{"compound": "CdBeSSe", "space_group": "Pmc21", "method": "r2SCAN+D3(BJ)+SOC", "formation energy from the elements [eV/atom]": -0.9}